First-principles data

crystal  symmetry  theory  shear modulus [GPa]  Young's modulus [GPa]  Poisson ratio  density [g/cm³]  hydrostatic bulk modulus [GPa]  universal anisotropy index  experimental value
orthorhombic Ga$_2$ZnNi$_5$  Cmmm  DFT (r2SCAN)  86.0  224  0.30  9.09  188  0.94  -
tetragonal BiPd$_9$Mn$_2$  P4/mmm  DFT (r2SCAN)  49.5  134  0.36  11.3  155  0.73  -
C-type indium metaphosphate  -  DFT (r2SCAN)  37.2  89.7  0.21  3.38  49.9  0.39  InP3O9 (monoclinic, Cc): density = 3.41 g/cm³ (experimental density)
cubic TaHfSr$_2$O$_6$  Fm-3m  DFT (r2SCAN)  90.6  234  0.29  7.75  186  0.90  -
Zr5MnSb3  P-62m  DFT (r2SCAN)  60.1  154  0.28  7.64  115  0.25  -
hexagonal ZnY$_4$N$_3$  P6$_3$/mmc  DFT (r2SCAN)  65.9  165  0.25  5.60  109  0.27  -
tetragonal Zn$_3$Au$_2$Nb  P4/mmm  DFT (r2SCAN)  34.1  94.8  0.39  12  141  3.6  -
A15 Mo$_3$Ge  Pm-3n  DFT (r2SCAN)  127  327  0.28  9.96  253  0.13  density = 9.7 g/cm³ (cubic)
CeIr3B2  P6/mmm  DFT (r2SCAN)  126  325  0.29  15  259  0.97  -
hexagonal YBaGe$_4$N$_7$  P6$_3$mc  DFT (r2SCAN)  92.3  232  0.25  5.80  157  0.01  -
tetragonal CuTaGe$_2$  P4/nmm  DFT (r2SCAN)  82.1  210  0.28  10.7  160  0.27  -
tetragonal AgCoLa$_2$C  P4/mmm  DFT (r2SCAN)  38.5  100  0.30  7.10  83.9  1.8  -
monoclinic potassium dithorium phosphate  C2/c  DFT (r2SCAN)  48.6  124  0.28  5.40  91.8  0.30  KTh2(PO4)3 (monoclinic, Cc): density = 5.451 g/cm³ (X-ray diffraction)
hexagonal In$_3$Au$_2$AgCa$_3$  P-62m  DFT (r2SCAN)  23.4  62.0  0.33  7.47  58.2  1.3  -
tetragonal In$_2$Pt$_9$Hf  P4/mmm  DFT (r2SCAN)  81.2  218  0.34  18.6  227  0.25  -
rhombohedral SnSrNa$_2$S$_4$  R3c  DFT (r2SCAN)  16.9  42.8  0.27  3.21  30.2  0.21  density = 3.248 g/cm³ (trigonal, calculated from X-ray cell)